{"formula": "amorphous oxide of Ga and Zn in the atomic ratio 1:1", "case": "Zn atom (neighbours O at 1.98, 1.99, 2.04 and 2.07 Å; nearest metal Ga at 2.87 Å; 4.38 Å from the defect) at an O vacancy holding one H (charge 0; as H on metal; the missing O was bonded to 2 Ga and 2 Zn; nearest metals Ga at 1.8 Å, Ga at 1.8 Å, Zn at 2.3 Å, Zn at 2.3 Å and Zn at 3.5 Å)", "xc": "HSE06 on r2SCAN geometries", "remark": "not checked against measurements; a learned potential made the glass; the isotropic part lacks core polarization; this form is never the stable one in HSE06", "isotropic value of the ⁶⁷Zn hyperfine A tensor [MHz]": 15.4, "⁶⁷Zn hyperfine coupling Axx (smallest-magnitude principal value) [MHz]": 15.0, "⁶⁷Zn hyperfine coupling Ayy (intermediate-magnitude principal value) [MHz]": 15.5, "zinc-67 principal hyperfine parameter A of largest magnitude [MHz]": 15.7}
{"formula": "amorphous In-Zn oxide (In:Zn = 1:2)", "case": "Zn atom (neighbours O at 1.94, 1.97, 2.00 and 2.14 Å; H at 1.97 Å; nearest metal Zn at 2.86 Å; 1.97 Å from the defect) at interstitial H (charge 0; as H on metal; nearest metals Zn at 1.8 Å, Zn at 2.0 Å, In at 2.2 Å, Zn at 3.1 Å and Zn at 3.1 Å)", "xc": "r2SCAN meta-GGA", "remark": "a learned potential made the glass; the structure isn't a minimum in HSE06; the isotropic part lacks core polarization; this form is never the stable one in HSE06", "isotropic value of the ⁶⁷Zn hyperfine A tensor [MHz]": -28.7, "⁶⁷Zn hyperfine coupling Axx (smallest-magnitude principal value) [MHz]": -24.4, "⁶⁷Zn hyperfine coupling Ayy (intermediate-magnitude principal value) [MHz]": -27.0, "zinc-67 principal hyperfine parameter A of largest magnitude [MHz]": -34.6}
{"formula": "amorphous oxide of In and Zn in the atomic ratio 1:1", "case": "Zn atom (neighbours O at 1.89, 2.00, 2.05 and 2.06 Å; nearest metal In at 2.77 Å; 2.06 Å from the defect) at an O vacancy (charge +1; the missing O was bonded to 2 In and 1 Zn; nearest metals In at 2.0 Å, Zn at 2.1 Å, In at 2.3 Å, In at 3.1 Å and Zn at 3.8 Å)", "xc": "LAK on r2SCAN geometries", "remark": "not checked against measurements; a learned potential made the glass; it may ionize in a larger cell; the isotropic part lacks core polarization; this form is never the stable one in HSE06", "isotropic value of the ⁶⁷Zn hyperfine A tensor [MHz]": -3.6, "⁶⁷Zn hyperfine coupling Axx (smallest-magnitude principal value) [MHz]": -1.2, "⁶⁷Zn hyperfine coupling Ayy (intermediate-magnitude principal value) [MHz]": -3.4, "zinc-67 principal hyperfine parameter A of largest magnitude [MHz]": -6.2}
{"formula": "amorphous oxide of Ga and Zn in the atomic ratio 2:1", "case": "Zn atom (neighbours O at 1.95, 1.96, 2.03 and 2.46 Å; nearest metal Zn at 3.01 Å; 2.07 Å from the defect) at an O vacancy holding one H (charge 0; as H on metal; the missing O was bonded to 2 Ga and 2 Zn; nearest metals Ga at 1.9 Å, Zn at 2.1 Å, Ga at 2.1 Å, Zn at 3.2 Å and Ga at 3.2 Å)", "xc": "r2SCAN meta-GGA", "remark": "not checked against measurements; a learned potential made the glass; the isotropic part lacks core polarization; this form is never the stable one in HSE06", "isotropic value of the ⁶⁷Zn hyperfine A tensor [MHz]": 53.2, "⁶⁷Zn hyperfine coupling Axx (smallest-magnitude principal value) [MHz]": 50.1, "⁶⁷Zn hyperfine coupling Ayy (intermediate-magnitude principal value) [MHz]": 50.5, "zinc-67 principal hyperfine parameter A of largest magnitude [MHz]": 59.0}
{"formula": "amorphous oxide of Ga and Zn in the atomic ratio 1:5", "case": "Zn atom (neighbours O at 1.95, 1.95 and 1.98 Å; nearest metal Zn at 2.65 Å; 1.37 Å from the defect) with the most spin in its sphere at an O vacancy (charge +1; the missing O was bonded to 1 Ga and 3 Zn; nearest metals Zn at 1.4 Å, Zn at 2.1 Å, Zn at 2.2 Å, Ga at 2.3 Å and Zn at 3.4 Å)", "xc": "LAK on r2SCAN geometries", "remark": "not checked against measurements; a learned potential made the glass; the isotropic part lacks core polarization; this form is never the stable one in HSE06", "isotropic value of the ⁶⁷Zn hyperfine A tensor [MHz]": 313, "⁶⁷Zn hyperfine coupling Axx (smallest-magnitude principal value) [MHz]": 298, "⁶⁷Zn hyperfine coupling Ayy (intermediate-magnitude principal value) [MHz]": 302, "zinc-67 principal hyperfine parameter A of largest magnitude [MHz]": 338}
{"formula": "amorphous InGaZnO4 (cooled at 270 K/ps)", "case": "Zn atom (neighbours O at 1.95, 2.07, 2.09 and 2.11 Å; nearest metal Zn at 2.75 Å; 2.35 Å from the defect) at an O vacancy (charge +1; the missing O was bonded to 2 In, 1 Ga and 1 Zn; nearest metals In at 1.9 Å, Zn at 2.3 Å, In at 2.8 Å, Ga at 3.3 Å and Ga at 3.4 Å)", "xc": "LAK on r2SCAN geometries", "remark": "not checked against measurements; a learned potential made the glass; it may ionize in a larger cell; the isotropic part lacks core polarization; this form is never the stable one in HSE06", "isotropic value of the ⁶⁷Zn hyperfine A tensor [MHz]": 36.6, "⁶⁷Zn hyperfine coupling Axx (smallest-magnitude principal value) [MHz]": 33.4, "⁶⁷Zn hyperfine coupling Ayy (intermediate-magnitude principal value) [MHz]": 34.7, "zinc-67 principal hyperfine parameter A of largest magnitude [MHz]": 41.7}
{"formula": "In-Ga-Zn oxide (amorphous, 2:2:1 metal atomic ratio)", "case": "Zn atom (neighbours O at 1.98, 2.00, 2.01 and 2.19 Å; H at 1.66 Å; nearest metal Ga at 3.02 Å; 1.66 Å from the defect) at interstitial H (charge 0; as H on metal; nearest metals Zn at 1.7 Å, Ga at 1.9 Å, In at 2.9 Å, Ga at 3.1 Å and In at 3.1 Å)", "xc": "HSE06 on r2SCAN geometries", "remark": "a learned potential made the glass; the structure isn't a minimum in HSE06; the isotropic part lacks core polarization; this form is never the stable one in HSE06", "isotropic value of the ⁶⁷Zn hyperfine A tensor [MHz]": -21.4, "⁶⁷Zn hyperfine coupling Axx (smallest-magnitude principal value) [MHz]": 2.7, "⁶⁷Zn hyperfine coupling Ayy (intermediate-magnitude principal value) [MHz]": -32.3, "zinc-67 principal hyperfine parameter A of largest magnitude [MHz]": -34.7}
{"formula": "In-Ga-Zn oxide (amorphous, 1:1:4 metal atomic ratio)", "case": "Zn atom (neighbours O at 1.98, 1.98 and 1.99 Å; nearest metal Ga at 2.90 Å; 1.92 Å from the defect) at an O vacancy holding one H (charge 0; as H on metal; the missing O was bonded to 1 Ga and 2 Zn; nearest metals Ga at 1.8 Å, Zn at 1.9 Å, Zn at 2.1 Å, Zn at 3.2 Å and Zn at 3.2 Å)", "xc": "LAK on r2SCAN geometries", "remark": "not checked against measurements; a learned potential made the glass; the isotropic part lacks core polarization; this form is never the stable one in HSE06", "isotropic value of the ⁶⁷Zn hyperfine A tensor [MHz]": 101, "⁶⁷Zn hyperfine coupling Axx (smallest-magnitude principal value) [MHz]": 93.0, "⁶⁷Zn hyperfine coupling Ayy (intermediate-magnitude principal value) [MHz]": 96.0, "zinc-67 principal hyperfine parameter A of largest magnitude [MHz]": 115}